With transition-state theory with Eckart tunneling on PBE0-D3(BJ)//ωB97X-D3(BJ), we obtain for the gas-phase oxidative addition of HI to Mo(CO)₅ to form MoHI(CO)₅ (remark: the same calculation in ωB97M-V missed its lab check on rates; in ωB97M-V at 300 °C it's limited by collisions, so only an upper bound; part of the path wasn't followed, so the barrier may be higher; one step's saddle wasn't found in DFT; overstated, as the saddle lies below the reactants; may be far slower at low pressure) a log₁₀ of the rate coefficient in cm³ molecule⁻¹ s⁻¹ at 100 °C in the high-pressure limit of -9.6, a log₁₀ of the rate coefficient in cm³ molecule⁻¹ s⁻¹ at 200 °C in the high-pressure limit of -9.6, a log₁₀ of the rate coefficient in cm³ molecule⁻¹ s⁻¹ at 300 °C in the high-pressure limit of -9.5 and a log₁₀ of the rate coefficient in cm³ molecule⁻¹ s⁻¹ at 400 °C in the high-pressure limit of -9.5.

With a mean-field microkinetic model on optB88-vdW//rev-vdW-DF2 (worse than guessing on published processes), we obtain for thermal ALD of CoSi on Co/Si-terminated CoSi(100) from Co(acac)3, then SiH2Cl2 (doses: 10 Pa for 2 s then 100 Pa for 10 s, with 5 s purges, acac: acetylacetonate) (remark: this model missed its lab check; the model has no sink for the precursor's carbon, so any that stays limits growth; some by-products' volatility is assumed; no growth of CoSi, with solid SiO2 favoured; that may be false, as this functional puts deposition too far uphill) a net Co gain per ALD cycle at a substrate temperature of 200 °C of 0.00 atoms/nm² and a net Si gain per ALD cycle at a substrate temperature of 200 °C of 0.00 atoms/nm².

With r2SCAN meta-GGA, we obtain for Sn incorporated on the P sublattice in zinc-blende aluminum monophosphide (remark: this charge state isn't settled) a QTAIM charge of the Sn atom with the defect in the +2 charge state of -0.86 e and a QTAIM charge of the Sn atom with the defect in the +1 charge state of -1.28 e.

Calculations on EtCpH adsorbed on α-cristobalite SiO2(101) with 4.9 single silanols per nm² (adsorbed without dissociation, 0.61/nm²) with r2SCAN+rVV10 (remark: this method missed its lab check) yield an adsorption energy (negative if bound) of -0.73 eV.

With DFT (PBEsol), we obtain for Zr on Si's site in 4H-SiC (space group P63mc) (4H polytype, quasi-cubic (k) Si site, neutral) (remark: from a small supercell, whose images affect the defect strongly) a separation between the zirconium atom and each of its 3 nearest carbon atoms of 2.09 Å, a Zr–C bond-stretching force constant (3 nearest C neighbours) of 14.0 eV/Å², a 4th shortest Zr–C interatomic distance of 2.13 Å and a k_stretch(Zr–C) for the 4th nearest C of 12.1 eV/Å².

With r2SCAN meta-GGA, we obtain for an O atom (bonded to 2 Ga and 1 Zn at 1.85 to 2.00 Å) in non-crystalline Ga-Zn oxide of metal composition Ga:Zn = 1:2 (no defects, quench #1) (remark: such values missed their lab check; a learned potential made the glass; the sign means little, as η is near 1) a ¹⁷O QCC (C_Q) of -5.49 MHz and a ηQ of 0.90.

Calculations on the initial uptake of tetrakis(dimethylamido)titanium with no inhibitor on clean Ru(0001) vs. amorphous Al₂O₃ with 7.2 OH/nm² (precursor gas at 10 Pa) with transition-state theory on optB88-vdW//r2SCAN+rVV10 (no better than guessing on published processes) (remark: r2SCAN+rVV10 missed its lab check on sticking probabilities; first steps on ideal surfaces, not a film's selectivity; one patch of a glass that a learned potential made; the slab has a lower form; this approach missed its lab check on selectivity; uptake on Ru(0001) may be too high) yield a log10 of the Ru(0001)/Al₂O₃ uptake rate ratio at 150 °C of 0.0, a log10 of the Ru(0001)/Al₂O₃ uptake rate ratio at 250 °C of 0.0 and a log10 of the Ru(0001)/Al₂O₃ uptake rate ratio at 350 °C of 0.7.

With DFT (PBEsol), we obtain for t-phase (P42/nmc) Hf₀.₅Zr₀.₅O₂ with Gd and Sc dopants on 3.12% and 3.12% of the cation sites and compensating vacancies on 1.56% of the O sublattice (no applied stress, one SQS realization with cell contents Hf₁₅Zr₁₅GdScO₆₃) (remark: not checked against measurements) a one third of the trace of the optical dielectric tensor of 5.33.